First-principles data

- BAl₆Sb₆As (R3m): PET-OMAD-S (machine-learned potential) bulk modulus 55 GPa
- TiHf₂SiC₄ (P3m1): GGA-PBEsol bulk modulus 166 GPa
- TaAs (P-6m2): GGA-PBEsol bulk modulus 189 GPa
- Ru4Cu3NiP4 (P-43m): HSE bulk modulus 218 GPa